formula  functional  surface energy per unit area [J/m^2]  potential for clearing [eV]  distance from a phase boundary [eV]
P incorporated in Si(001) under Sb exposure with Δμ(Sb) = −0.28 eV  VASP (PBE)  0.588  -0.906  0.62